interstitial copper impurity in amorphous hydrogenated carbon (a-C:H, 36% H), mean over the most stable site of each cell; HSE06 on r²SCAN geometries (remark: not checked against measurements; the glass is a bond-switching model); donor level (0/+) above Ev 1.27 eV; acceptor level (-/0) above Ev 2.65 eV
cubic diamond (carbon), Zn interstitial defect, neutral, defect concentration 1 × 10²⁰ cm⁻³; r²SCAN + T-matrix and Boltzmann transport (remark: this method missed its lab check); drop in κ_lat at T = 300 K 82 %; additional thermal resistivity at 300 K 1.9 m K/kW
wurtzite GaN in P63mc, Al on Ga's site next to a vacancy of Ga, charge -2, spin 1/2, about C1 symmetry; hybrid DFT (HSE06); spin population summed over all Al atoms 0.00 electrons; spin population summed over all Ga atoms -0.01 electrons; spin population summed over all N atoms 1.01 electrons
bare anatase TiO2 (101) slab, reaction MoO2Cl2 → MoO2Cl* + Cl* (dissociative adsorption), cell cross-section 1.16 nm² parallel to the surface; HSE06-D3(BJ)//r²SCAN+rVV10 (remark: r2SCAN+rVV10 missed its lab check on barriers; a lower path may exist); activation energy with respect to the adsorbed reactant 0.32 eV; transition-state energy relative to the separated reactants -1.40 eV; activation energy of the reverse reaction 0.56 eV; overall barrier height, largest energy difference between any state and a later, higher one 0.32 eV
decomposition of chemisorbed or physisorbed CH2CHCHC to surface-bound CHCHCHC and H on Al/Ni-terminated NiAl(110); optB88-vdW//rev-vdW-DF2 (remark: not checked against measurements); reaction energy for separately adsorbed reactants and products 0.08 eV
silver (100) surface, bare before adsorption, with 12.0 × 10¹⁴ Br atoms/cm² adsorbed, reaction 1/2 Br2(g) → Br(surface), simulation cell with a 1.33 nm² cross-section parallel to the surface; rev-vdW-DF2//r²SCAN+rVV10 (remark: r2SCAN+rVV10 missed its lab check; a rebuilt layer, which a real surface needn't reach); average ΔE of reaction over the coverage range from zero to the present coverage -1.22 eV; average ΔE of reaction over the coverage range from 9.0 per nm² to the present coverage -0.93 eV
O vacancy in the near-interface region of a SiO2/Si3N4 heterostructure, at a depth of 5.1 Å in amorphous SiO2 from interface 1, 2-fold coordinated by Si; hybrid DFT (HSE06) (remark: one site in one model; this method missed its lab check); A_iso(29Si) of the atom with the highest spin population, q = +1 -1214.8 MHz
Ir(111), with a quarter layer of O in fcc hollows (2×2), N atom (in C6H14NSi; bonded to 2 C and Si) of reacted SiH3(NiPr2) (split into C6H14NSi (on Ir and O), 2 × H (on Ir) and OH (with O from the slab, with no bond to the surface)), coverage 0.98 per nm²; RPBE ΔSCF on r²SCAN+rVV10 geometries (remark: its lab check passed, but had no case like this; other products may be lower); BE(N 1s) relative to the Fermi edge with single-line experimental calibration 397.45 eV
Pt + Br dissociation channel of the isolated PtBr molecule; r²SCAN-D4//ωB97X-D3(BJ) (remark: not checked against measurements; a ground state's spin is unsure); BDE at 0 K 2.99 eV
gaseous B(vinyl)2⁻, anion of: divinylboron; ωB97M-V//ωB97X-D3(BJ); ground-state spin multiplicity (2S + 1) 3
one K atom on free-standing monolayer 1T-HfS2 with one S vacancy in the upper face; rev-vdW-DF2 on r²SCAN+rVV10 geometries (remark: the same calculation in r2SCAN+rVV10 missed its lab check); energy at the penetration transition state, referenced to the free atom 1.90 eV; energy of the penetration transition state referenced to the adatom on the pristine sheet 4.55 eV
interstitial H in amorphous In-Ga-Zn oxide (In:Ga:Zn = 1:1:2), charge 0, with H bonded to Zn at 1.67 Å, Zn at 1.71 Å, and 2.35 Å from the nearest O; DFT (r2SCAN) (remark: a learned potential made the glass); QTAIM charge of H -0.24 e
dissociation of an isolated ReO2Cl3 molecule into ReOCl3 and O⁻ upon capture of a free electron; ωB97M-V//ωB97X-D3(BJ) (remark: not checked against measurements); thermochemical threshold at 0 K 2.73 eV
rutile-type TiO2 with 2 substitutional Al on the Ti sublattice and 1 vacancy on the O sublattice per 8-formula-unit cell, lowest-energy configuration found, (100) film coherently strained to RuO2, space group P1; r²SCAN+rVV10 (remark: not checked against measurements; functionals give different space groups); average bond length at the Al sites 1.886 angstrom; length of the shortest bond to any aluminum atom 1.803 angstrom; effective co-ordination number of aluminum 5.4; greatest distance of any Al atom from its ideal site 0.32 angstrom; average bond length at the Ti sites 1.931 angstrom; length of the shortest bond to any titanium atom 1.776 angstrom
In-Ga-Zn oxide (amorphous, 1:2:1 metal atomic ratio), O atom (bonded to 1 In and 2 Ga; 2.78 Å from the defect) at interstitial H (charge +1; as a hydroxyl; nearest metals Zn at 2.3 Å, Ga at 2.5 Å, In at 2.7 Å, Zn at 2.8 Å and Ga at 3.0 Å); DFT (r2SCAN) (remark: not checked against measurements; a learned potential made the glass; includes a lasting rearrangement of the glass; without the cell's charged background, about 0.2 eV higher per unit of positive charge; with the core hole its sign may differ); initial-state oxygen 1s core-electron binding energy minus its mean value in the film without defects 0.37 eV; initial-state chemical shift of the O 1s XPS binding energy from the same atom's defect-free value -0.06 eV
adsorbed S atom (S_ad) on free-standing monolayer 1T-HfS2; rev-vdW-DF2 (remark: not checked against measurements); ΔHf for q = 0 with α-S as the reservoir 0.82 eV; ΔEf, neutral charge state, Hf-rich conditions 3.17 eV; ΔEf, neutral charge state, S-rich conditions 0.82 eV
gaseous Nb(NtBu)H3; PBE0-D3(BJ); r(Nb-N) between the central atom and the ligand 1.713 angstrom; r(Nb-H) between the central atom and the ligand 1.780 angstrom; IAO charge on the central Nb 1.02 e; Q_Bader of the central Nb 2.06 e
Ti(CH3)Cp adsorbed on Al-terminated Al3Ti(110); optB88-vdW//rev-vdW-DF2 (remark: the same calculation in rev-vdW-DF2 missed its lab check); energy of formation from Ti(s), CH4(g) and H2(g) 4.57 eV
gaseous WOCl3, 10 Pa in 100 Pa of N2; unimolecular rate theory on r²SCAN-D4//PBE0-D3(BJ) (remark: the same calculation in ωB97M-V missed its lab check on main-group rates; a ground state's spin is unsure); log10 of an upper bound on the summed rates of all one-step unimolecular decomposition channels in s⁻¹ at 100 °C -36.2; log10 of an upper bound on the summed rates of all one-step unimolecular decomposition channels in s⁻¹ at 200 °C -25.2; log10 of an upper bound on the summed rates of all one-step unimolecular decomposition channels in s⁻¹ at 300 °C -18.2; log10 of an upper bound on the summed rates of all one-step unimolecular decomposition channels in s⁻¹ at 400 °C -13.4
gas-phase reaction SbCl3(OH2) → SbCl3 + H2O; a collision-limit estimate on r²SCAN-D4//PBE0-D3(BJ) (remark: not checked against measurements; a ligand is only loosely held); log10 of an upper bound on the high-pressure rate constant in s⁻¹ at 200 °C 12.9
2H-tungsten diselenide, B substituting for Se, chemical potentials referenced to the elemental phases; hybrid DFT (HSE06) (remark: not checked against measurements); defect formation energy at mid-gap 2.99 eV; ground-state defect charge for EF − EV = Eg/2 -1 e; defect formation energy ΔHD,q (q = 0, EF = EV) 3.51 eV; defect formation energy ΔHD,q (q = -1, EF = EV) 3.75 eV
SiH2Cl2 + HCOOH → SiH2ClOCHO + HCl TS (protolysis, gas phase), on the singlet potential energy surface; ωB97X-D3(BJ); breaking Si–Cl bond length 2.27 angstrom; Mayer bond order of the breaking Si–Cl bond 0.78; breaking H–O bond length 1.01 angstrom; Mayer bond order of the breaking H–O bond 0.82; Si-O distance (forming bond) 1.91 angstrom; forming-bond Si-O Mayer BO 0.58
H diffusion into the stepped Mo(321) surface, the most weakly bound atom of an adsorbed layer of 14.4 H atoms/nm² (8 per cell), with the others left on the surface, from its most stable site on the surface to that up to 2.15 Å deep, no tunneling; RPBE + harmonic transition-state theory on rescaled rev-vdW-DF2 geometries and vibrations (remark: not checked against measurements); lg(k/s⁻¹) at 200 °C 3.6; lg(k/s⁻¹) at 300 °C 5.3; lg(k/s⁻¹) at 400 °C 6.5
yttrium-doped AlN, hexagonal BN-like polymorph with planarity enforced, 16.7% cation-site doping, epitaxially strained to the (0001) plane of the wurtzite phase at +1% biaxial strain, single Al40Y8N48 SQS; DFT (LDA) (remark: not checked against measurements); lattice constant a 3.238 angstrom; unit-cell edge c 4.519 angstrom